## CaYZnAl in F-43m, #216
DFT-r2SCAN results
enthalpy of formation: -0.32 eV atom⁻¹

## Ti5NbRh2 in I4/mmm, #139
DFT-r2SCAN results
enthalpy of formation: -0.43 eV atom⁻¹

## RhPtAl in Pnma, #62
DFT-r2SCAN results
enthalpy of formation: -0.84 eV atom⁻¹

## Li3AgZr2S6 in C2/m, #12
DFT-r2SCAN results
enthalpy of formation: -1.50 eV atom⁻¹

## Cs2NaCmBr6 in Fm-3m, #225
r2SCAN+rVV10 results
enthalpy of formation: -2.05 eV atom⁻¹

## TaNbNi4Ir2 in Amm2, #38
DFT-r2SCAN results
enthalpy of formation: -0.45 eV atom⁻¹

## K2Be3Se4 in P2/c, #13
DFT-r2SCAN results
enthalpy of formation: -1.12 eV atom⁻¹

## ZrRhPtIn in I-4m2, #119
DFT-r2SCAN results
enthalpy of formation: -0.87 eV atom⁻¹